## Be3ZnTe4 in P-43m, S substituting for Te, 1 in 32
HSE06 results
substitution energy: -0.6 eV

## CaIrNiP2 in I-4m2, Te substituting for P, 1 in 10
vdW-DF3-opt2 results
remark: doubtful: it includes the strain energy of another functional's geometry
substitution energy: 1.3 eV

## hexagonal In2Pt3 in P6_3/mmc, bismuth dopant on an indium site (site 3 of 3), 1 out of 16
PBEsol results
substitution energy: 1.2 eV

## AgNi2VS4 in P-42m, Sn substituting for V, 1 in 4
MACE-MPA-0 (machine-learned potential) results
substitution energy: 3.2 eV

## tetragonal MnRb2Cl4 in I4/mmm, bromine dopant on a chlorine site (next to 1 Mn), 1 out of 16
r2SCAN results
substitution energy: 0.3 eV

## OsBr4 in Cmmm, Fe substituting for Os, 1 in 6
r2SCAN+rVV10 results
substitution energy: -1.3 eV

## tetragonal Ba3SiO5 in I4/mcm, scandium dopant on a barium site (10-fold site), 1 out of 12
PBEsol results
substitution energy: 1.6 eV

## Pb4Sn2S3Se3 in P1, Ge substituting for Pb (site 4 of 4), 1 in 8
HSE06 results
remark: doubtful: it includes the strain energy of another functional's geometry
substitution energy: 1.0 eV

## monoclinic Sc2Se3 in C2/c, lead dopant on a scandium site (site 1 of 2), 1 out of 12
HSE06 results
remark: doubtful: it includes the strain energy of another functional's geometry
substitution energy: 5.1 eV

## tetragonal Ge2Si3 in I-4m2, tin dopant on a silicon site (site 2 of 3), 1 out of 18
PBEsol results
substitution energy: 0.4 eV

## orthorhombic WNb2TaS8 in Pmm2, oxygen dopant on a sulfur site (next to 1 Nb and 2 Ta), 1 out of 16
rVV10 results
substitution energy: -1.9 eV

## tetragonal Ir4VLa2Si3 in P-4m2, gallium dopant on a silicon site (5-fold site), 1 out of 9
OFR2 results
remark: doubtful: it includes the strain energy of another functional's geometry
substitution energy: 0.8 eV

## orthorhombic Pb3O4 in Pbam, boron dopant on an oxygen site (4-fold site), 1 out of 16
r2SCAN+rVV10 results
remark: doubtful: it relaxed to a cell whose proportions differ from the given one's by over 8%
substitution energy: 6.2 eV

## orthorhombic Sn4Zn3AgCa2 in C222, germanium dopant on a tin site (site 2 of 3), 1 out of 12
LDA results
substitution energy: 0.0 eV

## wolframite-type MoNiO4, bismuth dopant on a molybdenum site, 1 out of 8
HSE06 results
remark: not the ground state; doubtful: it includes the strain energy of another functional's geometry
substitution energy: 7.2 eV

## orthorhombic Bi2Sr2O5 in Pnma, silicon dopant on a bismuth site (site 2 of 2), 1 out of 8
r2SCAN results
substitution energy: -2.9 eV

## rhombohedral La8As4PSe3 in R-3m, yttrium dopant on a lanthanum site (next to 3 As and 3 Se), 1 out of 16
optB88-vdW results
remark: doubtful: it includes the strain energy of another functional's geometry
substitution energy: 0.2 eV

## orthorhombic V3SrO7 in Pmmn, aluminum dopant on a vanadium site (9-fold site), 1 out of 12
r2SCAN results
substitution energy: 0.2 eV

## orthorhombic Cd3S2Te in Fdd2, chlorine dopant on a sulfur site (site 3 of 3), 1 out of 8
PET-MAD-S 1.6 (machine-learned potential) results
substitution energy: 0.2 eV

## tetragonal Al2Cu4TiSc in P4/mmm, mercury dopant on an aluminum site (14-fold site), 1 out of 8
r2SCAN results
substitution energy: 0.9 eV

## monoclinic Zn5Mg3S5Se3 in Pm, arsenic dopant on a selenium site (site 3 of 3), 1 out of 6
PBEsol results
substitution energy: 2.2 eV

## La2AgAl7 in P-4m2, Sn substituting for Al (site 2 of 5), 1 in 28
r2SCAN results
substitution energy: 0.5 eV

## tetragonal ULiN2 in I4_1/amd, carbon dopant on a nitrogen site, 1 out of 16
SevenNet-0 (machine-learned potential) results
substitution energy: 2.6 eV

## orthorhombic MgB7 in Imma, barium dopant on a magnesium site (12-fold site), 1 out of 4
PBEsol results
substitution energy: 6.9 eV

## BaI2O6 in C2/c, Cl substituting for O (site 3 of 3), 1 in 24
r2SCAN+D4 results
substitution energy: 1.8 eV

## tetragonal HgLiCsTe2 in I-4m2, antimony dopant on a mercury site, 1 out of 5
PBEsol results
substitution energy: 1.5 eV

## orthorhombic Ga4In3P6As in Imm2, sulfur dopant on a phosphorus site (site 3 of 6), 1 out of 12
r2SCAN results
substitution energy: 0.6 eV

## hexagonal VMo2WTe8 in P-6m2, chromium dopant on a tungsten site, 1 out of 4
r2SCAN+rVV10 results
substitution energy: 0.1 eV

## tetragonal Pt3YAs in I4mm, silver dopant on a platinum site (8-fold site), 1 out of 15
r2SCAN results
substitution energy: 1.2 eV

## Ti3Al in P63/mmc, Sc substituting for Ti, 1 in 18
HSE06 results
remark: doubtful: it includes the strain energy of another functional's geometry
substitution energy: 0.5 eV

## tetragonal SnLa3O2 in I4/mmm, nitrogen dopant on an oxygen site, 1 out of 10
r2SCAN results
substitution energy: 2.7 eV

## orthorhombic AlCuSTe in I2_12_12_1, cobalt dopant on an aluminum site, 1 out of 8
r2SCAN results
substitution energy: 1.6 eV